Calculated properties

Formula, Space group, System, Functional, Remark, Result
reaction Ti(CH3)2Cp2(g) + Si2Cl6(g) + 7 H2(g) → TiSi2(s) + 6 C2H4(g) + 6 HCl(g), -, -, ωB97M-V with measured sublimation enthalpies and rev-vdW-DF2's formation energy of the solid, this method missed its lab check, ΔH_rxn(298 K) 4.87 eV
wet-etch step in which liquid water breaks the Si-H bond of the silicon model cluster SiH(SiH3)2-H, -, "4 further explicit waters, in pure water, associative path", ωB97M-V/C-PCM//B3LYP-D4, this method missed its lab check, "G(reactant complex) − G(separated reactants) at 25 °C 31.2 kJ/mol; ΔG_IM relative to the sum of the isolated reactants (adduct intermediate, T = 25 °C) 127.5 kJ/mol; Gibbs free energy of TS2 (Si–H cleavage and 2 H transfers) relative to the separated reactants at 25 °C 136.2 kJ/mol; ΔG(separated reactants → product complex) at 25 °C -22.1 kJ/mol"
the reaction CHCC(C)CHCHC* → CHCCCHCHC* + C* on Ir(211), -, -, RPBE//rev-vdW-DF2, not checked against measurements, energy of reaction with all species adsorbed separately -0.04 eV
amorphous HfO2 on amorphous SiO2, -, O atom (bonded to 1 Si at 1.64 Å and 2 Hf at 2.15 to 2.28 Å; 2.3 Å from the defect's centre; 1.2 Å into the amorphous HfO2 from the interface) at an O vacancy (charge +1; spin moment 1 μB; 2.7 Å into the amorphous HfO2 from the interface) in a stack, PBEsol ΔSCF on HSE06 geometries, atoms' shifts narrowly missed their lab check; one small model of the interface; the mean of any spin-split line; includes a wider rearrangement of the stack, "O 1s BE shift (reference: mean peak position inside the amorphous HfO2, defect absent) 1.51 eV"
clean Cu(111), -, "reaction [C2F3O2]* + HfCl4 → Cl* + [C2F3O2]HfCl3* at a full inhibitor layer of CF3COOH (bound by CF3COOH → C2O2F3* + ½ H2; 6.1 per nm²), less one molecule per cell,, 1.48 nm² cell, gas at 10 Pa", transition-state theory on optB88-vdW//r2SCAN+rVV10, "not checked against measurements; from a constrained structure, not a true saddle; the product can fall back, so it assumes a further step that takes 1 s; the top may be a constrained point on the way into the layer; with estimated vibrations", "common logarithm of the net per-site reaction rate in s⁻¹ at 150 °C, competition from other reactions ignored 0.9; common logarithm of the net per-site reaction rate in s⁻¹ at 250 °C, competition from other reactions ignored -1.6; common logarithm of the net per-site reaction rate in s⁻¹ at 350 °C, competition from other reactions ignored -3.3"
amorphous phase of InGaZnO4, -, "reaction In-O + H2O → In-OH + H-O of one molecule with one In-O bond, at one 2.13 Å bond picked for a low transition state, with the attacked In bonded to 5 O, and the leaving O to 1 Ga and 2 In at angles of 94° and 120° to the bond", transition-state theory on r2SCAN+rVV10, not checked against measurements; a learned potential made the glass; other bonds change too; the search is unsure in glasses with a metal; the attacked bond doesn't fully break; no tunnelling or back reaction, "log₁₀ k_eff (effective rate per bond in s⁻¹, equilibrium with 1 bar gas, 400 °C) 4.9; log₁₀ k_eff (effective rate per bond in s⁻¹, equilibrium with 1 bar gas, 900 °C) 4.9"
cubic AuBiCa, -, r2SCAN structure, r2SCAN, "without dispersion, so weakly bound layers or chains may lie too far apart", Sharvin conductance per unit area through the (001) plane 0.0804 ×10¹⁵ S/m²; Sharvin conductance per unit area through the (110) plane 0.0791 ×10¹⁵ S/m²; Sharvin conductance per unit area through the (111) plane 0.0754 ×10¹⁵ S/m²
amorphous SiO2 surface bearing 4.1 OH groups per nm², -, "reaction O-H* + Al(iBu)3 → O-Al(iBu)2* + isobutane (Al(iBu)3 = triisobutylaluminium), 1.45 nm² cell, gas at 10 Pa", transition-state theory on r2SCAN+rVV10, this method missed its lab check on sticking probabilities; one patch of a glass that a learned potential made; the adsorbed and transition states count from slightly different forms of the surface; the reference surface relaxed to a lower form; the slab has a lower form, activation energy for reaction out of the adsorbed state from the Arrhenius equation at 250 °C 0.28 eV; log10 of the pre-exponential factor for the reaction from the adsorbed state in s⁻¹ at 250 °C 11.7; log10 of the forward rate constant from the adsorbed state (s⁻¹) at 250 °C 9.1
"amorphous multicomponent oxide with In, Ga and Zn cations in a mole ratio of 10:1:1", -, "In atom (bonded to 5 O at 2.00 to 2.27 Å), defect-free, quenched sample 2", HSE06 on r2SCAN geometries, "such values missed their lab check, which had only other elements; a learned potential made the glass; the sign means little, as η is near 1", quadrupole coupling constant C_Q of ¹¹⁵In -171 MHz
wurtzite AlN, #186, "interstitial tantalum, charge +5, no free-carrier scattering, averaged over directions", HSE06 (partly with r2SCAN force constants) + T-matrix and Boltzmann transport, the same calculation in r2SCAN missed its lab check on dopants that give free carriers; the defect's scattering is probably a little low, κ_lat(300 K) at a defect concentration of 1×10¹⁷ cm⁻³ 337 W/m·K; lattice component of the thermal conductivity at 300 K with 1 × 10¹⁸ defects per cm³ 313 W/m·K; lattice thermal conductivity (LTC) with 1 × 10^19 defects/cm^3 at T = 300 K 211 W/m·K; phononic thermal conductivity at 300 K with 1 × 10²⁰ defects per cubic centimeter 71.0 W/m·K
clean Ru(0001), -, "H2O adsorbed on a full inhibitor layer of ethanol (bound by EtOH → C2H5O* + ½ H2; 5.7 per nm²), 1.57 nm² cell", rev-vdW-DF2//r2SCAN+rVV10, r2SCAN+rVV10 missed its lab check on layers' densities and losses; includes a rearrangement of the surface, "molecular adsorption energy, E(surface + molecule) − E(surface) − E(molecule) -0.41 eV"
CSi, #216, "(110) antiphase domain boundary with a lateral shift, after sliding sideways from the ideal structure", LDA on r2SCAN geometries, not checked against measurements, fault energy per unit area 1712 mJ/m²
rocksalt-structured AlN with substitutional Lu at a cation fraction of 16.7%, -, "stress-free, one quasi-random Al40Lu8N48 cell", r2SCAN, the same calculation in r2SCAN+rVV10 missed its lab check, relative energy (wurtzite phase = 0) 358.8 meV per formula unit
reaction of adsorbed Si3H8 with adsorbed F to form adsorbed SiH3SiH2SiH2 and adsorbed HF on the Si-terminated (112) surface of WSi2 in the tetragonal structure, -, -, r2SCAN+rVV10//rev-vdW-DF2, not checked against measurements, energy of reaction with all species adsorbed separately 0.86 eV
bare TiN(100) surface, -, "Hf atom (bonded to 4 I, and to N of the surface) of intact adsorbed HfI4, coverage 0.86 per nm²", r2SCAN ΔSCF on r2SCAN+rVV10 geometries, not checked against measurements; less sure for a transition metal in a compound, "Hf 4f7/2 BE shift from Hf with 4 bonded I neighbors in HfI4 vapor (WF of the adsorbate-free surface added) -4.86 eV; initial-state component of the Hf 4f7/2 XPS chemical shift with respect to Hf coordinated by 4 I in gaseous HfI4, after addition of the adsorbate-free substrate's work function -2.25 eV; final-state (FS) term of the Hf 4f7/2 CLS (ref. Hf bound to 4 I in HfI4 gas, adsorbate-free surface WF added) -2.61 eV"
splitting of surface-bound MoF4 into surface-bound MoF3 and one fluorine adatom on the (001) face of beta-Mo2N terminated by molybdenum and nitrogen, -, -, rev-vdW-DF2, this method puts whole depositions too far uphill, energy of reaction with all species adsorbed separately 0.27 eV
breakdown of CNC(CH3)NC already adsorbed on rhodium (111) into CH3CNC* and CN*, -, -, optB88-vdW//rev-vdW-DF2, not checked against measurements, energy of reaction with all species adsorbed separately 1.30 eV
the Σ99 (7 7 10)[1-10] symmetric tilt grain boundary in bcc Mo, -, -, r2SCAN, not checked against measurements, work of separation (W_sep) 4.55 J/m²
m-HfO2, -, "complex of a substitutional yttrium impurity at the hafnium site and a vacant oxygen site, charge 0, spin 1/2, on the O site with 3 Hf at a mean 2.08 Å, about C1 symmetry, nucleus: Hf with 7 O at 2.04 to 2.25 Å, 3.38 Å from the atom with the most spin", PBEsol on HSE06 geometries, -, Voronoi atomic spin population ρ 0.006 electrons
Sb-substituted wurtzite GaN (33.3% cation-site substitution), -, "stress-free, one quasi-random Ga32Sb16N48 cell", HSE06, not checked against measurements, a-axis length 3.294 angstrom; c-axis length 5.634 angstrom
"OH/H-terminated Si(100)-(2×1) (one of each per dimer, all OH on the same side of the row) after replacement of 2.5 OH per nm² by Cl", -, "recoil ejection of Cl from the surface, kick along the outward normal to the Cl atom, which has 1 Cl-Si bond to the surface and lies 0.16 Å below the highest atom, 1.18 nm² cell at 0 K, one trajectory after a recoil of 5.048 eV", r2SCAN molecular dynamics, -, chlorine height increase Δh at 10.3 fs 0.52 angstrom; chlorine height increase Δh at 22.3 fs 1.03 angstrom; chlorine height increase Δh at 35.8 fs 1.51 angstrom; chlorine height increase Δh at 55.3 fs 2.03 angstrom; chlorine height increase Δh at 77.8 fs 2.51 angstrom
the gas-phase dissociative ionization e⁻ + nPrSH → CH2CH2SH⁺ (rearranged) + CH3 + 2 e⁻, -, parent molecule: 1-propanethiol, PBE0-D3(BJ)//ωB97X-D3(BJ), not checked against measurements, thermochemical threshold E_th(0 K) 10.34 eV
reaction chd* → cyclo[CH2CHCHCHCHCH]* + H* on Si-terminated Mo5Si3(110), -, "chd: 1,3-cyclohexadiene", r2SCAN+rVV10//rev-vdW-DF2, not checked against measurements, energy of reaction with all species adsorbed separately 0.19 eV
amorphous Al2O3 with 7.2 OH per nm², -, "reaction O-H* + Hf(MeCp)2Me(OMe) → O-Hf(MeCp)2Me* + MeOH (Hf(MeCp)2Me(OMe) = methoxo(methyl)bis(methylcyclopentadienyl)hafnium), 2.22 nm² cell, gas at 10 Pa", transition-state theory on rev-vdW-DF2//r2SCAN+rVV10, this method missed its lab check on sticking probabilities; a lower path may exist; includes a rearrangement of the surface; one patch of a glass that a learned potential made; the slab has a lower form; with estimated vibrations, "common logarithm of the net per-site reaction rate in s⁻¹ at 150 °C, competition from other reactions ignored 0.5; common logarithm of the net per-site reaction rate in s⁻¹ at 250 °C, competition from other reactions ignored -0.5; common logarithm of the net per-site reaction rate in s⁻¹ at 350 °C, competition from other reactions ignored -1.1; common logarithm of the net per-site reaction rate in s⁻¹ at 450 °C, competition from other reactions ignored -1.6"